Calculated properties

crystal; space group; method; volume [Å^3/atom]
BCu2GaS4; I-4; MACE-MPA-0+D3(BJ) (machine-learned potential); 16.0